First-principles data

ωB97M-V/SMD//B3LYP-D4 gives the fourth transition state in the aqueous cleavage of the Ge-O bond of GeCl(OH)2-OGeH3 (a cluster model of GeO2) by F⁻ (3 further explicit waters, etchant at 1 mol/L, associative path; at this point: Ge-O breaks) a Ge-O Wiberg bond order (bond to the leaving group) of 0.16, an intrinsic atomic orbital charge on the central Ge of 1.62 e and an intrinsic atomic orbital charge on the leaving O of -0.83 e. r²SCAN ΔSCF on r²SCAN+rVV10 geometries gives a Mo atom (in Cl3HMoO; bonded to O and 3 Cl, and to O of the surface) of the adsorbed product of the step O-MoCl4* + H2O → O-MoCl3(OH)* + HCl (earlier: MoCl5 binds at O-H and loses Cl as HCl) on hydroxylated α-Al₂O₃(0001) (15.3 bridging OH/nm²) (coverage 0.73 per nm²) (remark: not checked against measurements; the product may have lower forms; less sure, as electrons probably drifted into a level that the hole pulls down; about the mean of a spin-split line; functionals disagree widely; less sure for a transition metal in a compound) a core-level Mo 3d5/2 binding-energy shift (relative to Mo bonded to 6 C in gaseous hexacarbonylmolybdenum) of 1.16 eV and a final-state (screening) part of the Mo 3d5/2 shift (relative to Mo bonded to 6 C in gaseous hexacarbonylmolybdenum) of -0.63 eV. DFT-r2SCAN predicts that an In atom (bonded to 6 O and 1 H; to 6 O without the defect; 1.98 Å from the defect) at interstitial H (charge -1; as H on metal; nearest metals Zn at 1.8 Å, In at 2.0 Å, Zn at 2.1 Å, Ga at 3.1 Å and Ga at 3.4 Å) in amorphous InGaZnO₄ cooled from the melt at 3 K/ps (remark: such values missed their lab check, which had only other elements; a learned potential made the glass; usually not the lowest form at this charge; includes a lasting rearrangement of the glass; the sign means little, as η is near 1) has a quadrupole coupling C_Q of ¹¹⁵In of -141 MHz and a field-gradient asymmetry η of 0.94. rev-vdW-DF2//r²SCAN+rVV10 gives the vacancy left by removing a top Ga atom (originally bonded to 3 F and 2 O) and 3 F on fluorinated β-Ga2O3(010), with 11.6 F per nm² (1.37 nm² cell) (remark: not checked against measurements; the surface is metastable, as it has a lower form) a change in energy once the other metal atoms can change sites of -0.94 eV. PBEsol on r²SCAN+rVV10 geometries gives (0001)-oriented wurtzite ZnO between shorted (111)-oriented rhodium electrodes (8 cation planes thick, fcc Rh strained to fit the film, abrupt single-domain model) (remark: the same calculation in r2SCAN+rVV10 missed its lab check; carriers spilled into the film in r2SCAN+rVV10, so barriers and fields reflect a pinned band edge, not the interface; includes any change in the interface's bonding) a change in the electron barrier on polarization switching (pointing away from the electrode minus toward it) of -0.65 eV. rev-vdW-DF2 on r²SCAN+rVV10 geometries gives the reaction Si-O + HF → Si-F + H-O of one molecule with one Si-O bond in amorphous MgSiO3 (mean over 3 typical bonds) (remark: barely checked against measurements; a learned potential made the glass; probably about 0.2 eV too low, to judge by coupled cluster on molecules; the search is unsure in glasses with a metal; many such bonds gave no path; at some sites the attacked bond doesn't fully break; at some sites a higher saddle may lie on the way; at some sites it includes the molecule's move from another atom, where it may react more easily) an activation barrier (from the molecule's lowest state beside the bond) of 1.33 eV. r²SCAN+rVV10 gives Sr-doped polar orthorhombic HfO₂ (Pca2₁) with Sr on 9.38% of cation sites and charge-compensating vacancies on 4.69% of O sites (stress-free, one quasi-random Hf29Sr3O61 cell, single domain, axis 1 the long one and 3 along the polarization as counted from fluorite) (remark: not checked against measurements; the polar phase is strongly distorted; functionals disagree widely) a piezoelectric constant e33 of -0.56 C/m². ωB97X-D3(BJ) predicts that gaseous SiF2(NiPr2)⁺ (singlet, cation of: (diisopropylamido)difluorosilicon) has a zero-point energy of 5.511 eV. PBE0-D3(BJ) gives the gas-phase reaction Sn(iPr-amd)2 + H2O → Sn(OH)(iPr-amd) + HiPr-amd (iPr-amd: N,N'-diisopropylacetamidinato) (remark: not checked against measurements) a reaction enthalpy at 298 K of 11.3 kJ/mol and a reaction entropy at 298 K and 1 bar of 86 J/(mol K). detailed balance with unit sticking on r²SCAN+rVV10//rev-vdW-DF2 gives cyclo[CH(SiCl3)CHCHCHCH] adsorbed on Co/Si-terminated CoSi(100) (remark: the same calculation in rev-vdW-DF2 missed its lab check on binding energies; the slab's lower magnetic state isn't used) a log10 of the desorption rate constant in s⁻¹ (200 °C) of 0.4, a log10 of the desorption rate constant in s⁻¹ (300 °C) of 3.5 and a log10 of the desorption rate constant in s⁻¹ (400 °C) of 5.7. DFT-HSE06 predicts that a W_Hf center in monoclinic HfO₂ (P2₁/c) (charge 0, spin 1, about C1 symmetry, nucleus: Hf with 7 O at 2.04 to 2.25 Å, 3.41 Å from the atom with the most spin, mean of 2 alike) has a net spin on the atom (in its Voronoi cell) of 0.005 electrons and a net d spin on the atom (in its PAW sphere) of 0.004 electrons. r²SCAN+rVV10 gives Sb-doped m-HfO₂ (P21/c), 18.8 cat% Sb, with 4.69% compensating O vacancies (stress-free, one quasi-random Hf26Sb6O61 cell) an effective coordination number of Sb of 4.0, a mean bond length of Sb of 2.088 Å, an effective coordination number of Hf of 6.5, a mean bond length of Hf of 2.120 Å, an effective coordination number of O of 3.2 and a mean bond length of O of 2.119 Å. LAK on r²SCAN geometries predicts that a Zn atom (bonded to 4 O; 2.97 Å from the defect) at interstitial H (charge +1; as a hydroxyl; nearest metals Zn at 2.2 Å, Ga at 2.5 Å, In at 2.6 Å, In at 2.9 Å and In at 2.9 Å) in amorphous In-Ga-Zn-O (In:Ga:Zn = 3:1:2) (remark: such values missed their lab check; a learned potential made the glass) has a quadrupole coupling C_Q of ⁶⁷Zn of 10.5 MHz. DFT-r2SCAN gives a nearest-neighbor Oᵢ–Mg_Si pair in 4H-SiC (P6₃mc) (4H polytype, charge -2, C1 symmetry, local vibrational mode: the 2nd highest of 2 found about its light atoms, mostly of atoms other than the defect's O) an isotope shift of the harmonic wavenumber (¹⁸O in place of ¹⁶O at the defect's O) of -4.0 cm-1 and an isotope shift of the harmonic wavenumber (¹³C in place of ¹²C at a C 1.41 Å from the defect's O) of -31.4 cm-1. DFT-r2SCAN gives Si on Hf's site next to interstitial O in HfZrO4 (Pc) (polar orthorhombic phase, Hf and Zr in alternate (001) planes, charge -2, on the O site with 2 Hf at 2.04 to 2.13 Å and 1 Zr at 2.17 Å and the O site with 2 Zr at 2.03 to 2.16 Å and 1 Hf at 2.13 Å) a Bader charge of O (one atom 0.4 Å from the defect's centre) of -1.48 e, a Bader charge of O (one atom 2.2 Å from the defect's centre) of -1.51 e, a Bader charge of Hf (one atom 2.3 Å from the defect's centre) of 2.67 e, a Bader charge of O (one atom 2.4 Å from the defect's centre) of -1.26 e, a Bader charge of O (one atom 2.5 Å from the defect's centre, the lower in value of 2 sorts there) of -1.52 e and a Bader charge of O (one atom 2.5 Å from the defect's centre, the higher in value of 2 sorts there) of -1.27 e. DD-RSH-CAM gives a W_Ge center in α-quartz GeO₂ (P3₁21) an emission width at 300 K (hole capture at charge +1) of 0.90 eV. LAK on r²SCAN geometries predicts that a Zn atom (neighbours O at 1.90, 1.95 and 2.09 Å; nearest metal Zn at 2.82 Å; 1.38 Å from the defect) at an O vacancy holding one H (charge 0; as H on metal; the missing O was bonded to 1 Ga and 3 Zn; nearest metals Zn at 1.4 Å, Ga at 1.8 Å, Ga at 3.2 Å, Zn at 3.4 Å and Ga at 3.6 Å) in amorphous In-Ga-Zn-O (In:Ga:Zn = 1:3:2) (remark: not checked against measurements; a learned potential made the glass; the isotropic part lacks core polarization; this form is never the stable one in HSE06) has an isotropic ⁶⁷Zn hyperfine coupling of 136 MHz, a principal ⁶⁷Zn hyperfine value (smallest in size) of 128 MHz, a principal ⁶⁷Zn hyperfine value (middle in size) of 130 MHz and a principal ⁶⁷Zn hyperfine value (largest in size) of 151 MHz. r²SCAN+rVV10 gives H2O adsorbed on a full inhibitor layer of ethanethiol (bound by EtSH → C2H5S* + ½ H2; 6.3 per nm²) on clean Ru(0001) surface (1.57 nm² cell) a change in the cell's dipole moment on adsorption (positive if its positive end points outward) of -0.04 e Å, a change in work function on adsorption of 0.04 eV, a zero-point correction to the adsorption energy of 0.08 eV and a harmonic entropy of adsorption (250 °C, 1 bar) of -139 J/(mol K). RPBE ΔSCF on r²SCAN+rVV10 geometries predicts that a surface Ti atom (bonded to 3 O, and to O and 2 Cl of the adsorbate; 1.1 Å above the adsorbate-free surface's top heavy atom) beside intact adsorbed MoOCl4 on O/TiN(111) (1 ML in bulk-continuation N sites, 1/3 of the O present as OH) (coverage 1.08 per nm²) (remark: its lab check passed, but had no case like this; an idealized termination; its calibration, in a metal, may not carry over; a bond of the surface opens) has a core-level Ti 2p3/2 binding energy (from the Fermi level, calibrated to one measured line) of 455.00 eV. r²SCAN-D4//PBE0-D3(BJ) predicts that the gas-phase reaction ScCl3(SMe2) → ScCl3 + Me2S (remark: not checked against measurements) has a bond dissociation enthalpy at 298 K of 130.6 kJ/mol. HISS predicts that H interstitial near the nitrided SiO₂/4H-SiC interface on the polar (0001) and (000-1) faces (1.0 Å into the 4H-SiC from interface 1, the Si face, (0001), of 4H-SiC against nitrided SiO2, bonded to 1 C + 1 Si at charge +1, bonded to 2 Si at charge -1) (remark: one site in one model; its depth differs with its charge; the same calculation in HSE06 missed its lab check) has an effective correlation energy U (charge 0) of -0.38 eV. PBE0-D3(BJ)/SMD//B3LYP-D4 with no outer waters predicts that ligand substitution in water ([VO₂(H₂O)₄]⁺ + C₄H₆O₆ ⇄ [VO₂(C₄H₆O₆)(H₂O)₃]⁺ + H₂O) (ligand, in any protonation state: L-tartrate) (remark: not checked against measurements, and ωB97M-V/SMD's mean absolute error on binding constants is 8.1 log units) has a log10 of the equilibrium constant at 25 °C of -3.6. DFT-r2SCAN predicts that Ca/O co-substituted wurtzite AlN (2.08% of cation sites Ca, 2.08% of anion sites O) (stress-free, one quasi-random Al47CaN47O cell) has a static permittivity perpendicular to c (at fixed strain) of 7.83 and a static permittivity along c (at fixed strain) of 9.35. r²SCAN-D4//ωB97M-V predicts that the gas-phase reaction Mo(O)HBr3 → MoOBr2 + HBr (remark: not checked against measurements; the program warned about an electronic state; the products need a change of spin) has an activation enthalpy at 298 K (one step) of 101.5 kJ/mol.